VNb2TaO8 (P2/m), Fe_Nb center, 1 in 4 by r2SCAN => density of states within about 0.4 eV of the Fermi energy 0.210 states/eV per atom, spin polarisation of the electronic states near the Fermi level 33.63 %, net spin magnetisation per cell 9.053 μB, highest spin magnetic moment among all atomic sites 3.523 μB
Nb2MoNi (P4/mmm), Ta_Nb center, 1 in 16 by SCAN+rVV10 (remark: doubtful: it includes the strain energy of another functional's geometry) => ΔE_sub -0.38 eV
Co7ReFe8 (I4/mmm), close pair by MACE-MPA-0 (machine-learned potential) => energy of the pair relative to the two isolated defects -0.146 eV
Rb2IrO2F4 (C2/m) by r2SCAN0 (remark: doubtful) => theoretical widest band gap in the vicinity of the Fermi level 2.711 eV
zinc metagermanate ilmenite by r2SCAN => theoretical widest band gap in the vicinity of the Fermi level 3.195 eV, theoretical ε(lowest unoccupied) − ε(highest occupied) 3.195 eV
TiV5 (C2/m) by MEAM (force field) => mean atomic volume 14.4 A^3/atom
In2Al2P3As (P3m1), (11-20) face, 4.0 Å film by PBEsol => EA 3.74 eV
Mg4AuCu2Al (C2/m) by HSE06 => density of states within about 0.4 eV of the Fermi energy 0.251 states/eV per atom
SnGeO3 (P21/c), two-dimensional crystal, 2 layers by rVV10 => EA 4.23 eV
Zr2N2O (C2/m), (100) face, 9.5 Å film by MACE-MPA-0+D3(BJ) (machine-learned potential) => specific surface energy 1.63 J/m^2
Y2Pd2In, film with its surfaces parallel to the (100) planes, about 8 Å thick, with Cu for the outermost Pd by PBEsol => work function 3.34 eV
TaFe2Al (P4/mmm), Sn_Al center, 1 in 8 by PET-OMAD-S+D3(BJ) (machine-learned potential) => ΔE_sub 1.17 eV